Calculated properties

| formula | space group | functional | remark | ΔHf [eV atom⁻¹] |
|---|---|---|---|---|
| Ba₂IrPtO₆ | Fm3̄m | GGA-PBEsol | - | -1.5 |
| AgAuGa₂Se₈ | P1̄ | MACE-MPA-0 (machine-learned potential) | - | -0.1 |
| B₄N₃P | Amm2 | HSE | doubtful: it includes the strain energy of another functional's geometry | -0.6 |
| Sn₃Se₅Te | Cm | r2SCAN+D3(BJ) | doubtful: it includes the strain energy of another functional's geometry | -0.1 |
| Ge₂BiO₃ | C2/m | rev-vdW-DF2 | - | -1.1 |
| PtCuAl | Imma | LDA | doubtful: it includes the strain energy of another functional's geometry | -0.4 |
| Ca₂Ir₂Al₇Cd | P2/m | HSE | - | -0.6 |
| Mo₇Co₆ | R3̄m | GAM | - | 0.1 |